crystal; symmetry; case; functional; remark; result
(100)-oriented TiRh5 surface; Cmmm, #65; 7.6 Å thick; BLYP; doubtful: it includes the strain energy of another functional's geometry; surface energy 1.76 J m-2
(11-20)-oriented BaRh2Zn surface; R-3m, #166; 4.4 Å thick; DFT (r2SCAN); doubtful; workfunction 3.70 eV
Pd2In; Pnma, #62; Ni replacing Pd (NiPd) (site 1 of 2), 1 in every 16 substituted; SevenNet-0 (machine-learned potential); -; substitution energy E_sub 0.75 eV
A15 Nb3Al; -; Ga replacing Al (GaAl), doped with 12.5% gallium; DFT (PBEsol); doubtful: the cells may differ in a second way, such as a distortion that only some of them made, so their differences needn't come from the stated change; average DOS within approximately ±0.4 eV of the Fermi level 1.244 states/eV per atom